## Ti$_{3}$WNi$_{2}$ (P4/mmm)
EAM (force field) results
remark: doubtful: it relaxed to a cell whose proportions differ from the given one's by over 8%
B$_{0}$: 150 GPa

## Pb$_{7}$S$_{3}$Se$_{3}$Te (P1), gallium incorporated on the lead sublattice ($\mathrm{Ga_{Pb}}$) (site 2 of 7), 1/14 substitution
LDA results
ΔE$_{sub}$: 0.78 eV

## Hf$_{2}$Ge (I4/mcm), tungsten incorporated on the germanium sublattice ($\mathrm{W_{Ge}}$), 1/8 substitution
r2SCAN results
cell parameter a: 6.585 Å
unit-cell parameter c: 5.365 Å
mean dopant–neighbour distance over the 10 closest atoms: 2.797 Å
ΔV/V (per-atom volumes): 1.016 %

## Rb$_{2}$NaIrBr$_{6}$ (P-3m1)
r2SCAN results
E$_{form}$: -1.45 eV/atom

## Mg$_{2}$HgZnS$_{4}$ (P3m1), (11-20) surface plane, film thickness 4.0 Å
r2SCAN results
surface energy σ: 0.32 J/m2

## Sr$_{4}$SbTe$_{2}$Cl (I4/mmm), (100) surface plane, film thickness 13.0 Å
HSE06 results
avg. NN distance r$_{NN}$: 3.207 Å
film thickness t from the outermost nuclear positions: 10.21 Å
minimum interatomic distance: 3.092 Å

## Ti₄AuN₃ (P6₃/mmc)
PBEsol results
average DOS within approximately ±0.4 eV of the Fermi level: 0.445 states/eV per atom

## TiMoSn (I4/mmm), (110) surface plane, film thickness 6.7 Å
r2SCAN results
avg. NN distance r$_{NN}$: 2.713 Å
film thickness t from the outermost nuclear positions: 4.784 Å
minimum interatomic distance: 2.569 Å

## Ba3Fe3Si2TaO14 (P321), neutral Ta-on-Si antisite, 46-atom cell, from the pure elements
r2SCAN results
remark: not the ground state
ΔE$_{f}$: 0.85 eV

## W$_{3}$P$_{2}$N (P-62c)
SevenNet-l3i5 (machine-learned potential) results
remark: doubtful: the cell and its end members may not have kept one structure
formation energy referenced to the P-6m2 phases of WN and WP: 163.2 meV atom⁻¹

## In$_{4}$Ga$_{4}$SeTe$_{7}$ (Pm), neutral selenium-on-gallium antisite ($\mathrm{Se_{Ga}}$) (site 3 of 4), 32-atom host supercell, chemical potentials taken from the elemental phases
HSE06+D3(BJ) results
remark: doubtful: it includes the strain energy of another functional's geometry
ΔE$_{f}$: 1.87 eV

## Ga$_{2}$SbS$_{4}$ (I4/m), (100) surface plane, film thickness 14.4 Å
r2SCAN results
average DOS within approximately ±0.2 eV of the Fermi level: 0.663 states/eV per atom